Calculated properties

Pb₂Sr₂KRb₃ in Pm
functional: r²SCAN
average Sr-site bond length (2 nearest neighbors): 3.319 Å